Computed values

With DFT-r2SCAN, we obtain for Ga at the Al position (5-fold site) in LaPdAgAl$_2$ in Cmme (1-in-12 replacement) an energy of substitution of -0.01 eV.

With DFT-HSE06, we obtain for Mn at the vanadium position (next to 8 V) in V$_7$Ru in Im-3m (1-in-28 replacement) an energy of substitution of 0.93 eV.

With GAM, we obtain for Sb substituting for Se (site 4 of 7) in Hf2Zr3Se7Te3 in P1 (1 in 14) (remark: doubtful: it includes the strain energy of another functional's geometry) an energy of substitution of 2.11 eV.

Calculations on Ru at the Fe position (site 3 of 5) in Fe$_5$Co$_3$Pt$_8$ in Pm (1-in-10 replacement) with DFT-r2SCAN yield an energy of substitution of 0.97 eV.

With DFT-HSE06, we obtain for Bi substituting for In in MnCo2InN in P2/m (1 in 6) (remark: not the ground state; doubtful: it includes the strain energy of another functional's geometry) an energy of substitution of 1.05 eV.

With MS2, we obtain for O at the N position in NbO-type WN (1-in-12 replacement) (remark: doubtful: it includes the strain energy of another functional's geometry) an energy of substitution of -2.23 eV.

Calculations on Mo substituting for Sb in Y6Sb2As3Te in P-1 (1 in 6) with DFT-PBEsol yield an energy of substitution of 6.01 eV.

With DFT-r2SCAN, we obtain for As at the Mg position in MgSiO$_3$ perovskite (1-in-8 replacement) an energy of substitution of 8.29 eV.